First-principles data

Compound; Symmetry; Method; Result
Rb4PdSi2O7; P-1; DFT-r2SCAN; "electron mass (at 10° from [011]) 1.6 m_e; electron mass (at 11° from the normal to the bc plane) 7.1 m_e"
Pb2PoI2; R-3m; r2SCAN+rVV10; "electron mass (in the ab plane) 0.18 m_e; electron mass (along c) 1.6 m_e"
BaSr2Bi2; P-3m1; r2SCAN+rVV10; "electron mass (in the ab plane) 0.58 m_e; electron mass (along c) 0.63 m_e"
YSeS; #71; DFT-r2SCAN; "electron mass (along b) 0.095 m_e; electron mass (along a) 7.8 m_e; electron mass (along c) 21 m_e"
TiMoTe₃F; #156; r2SCAN+rVV10; electron mass (in the ab plane) 0.96 m_e
MnIn₂VCl₆; #2; r2SCAN+U; "electron mass (at 2° from the normal to the ab plane) 0.79 m_e; electron mass (across that direction) 0.94 m_e"
PbMg3Cl8; R-3m; r2SCAN+rVV10; "electron mass (in the ab plane) 0.59 m_e; electron mass (along c) 9.9 m_e"
AgHg₂AlSe₄; #121; r2SCAN+rVV10; "electron mass (in the ab plane) 0.071 m_e; electron mass (along c) 0.073 m_e"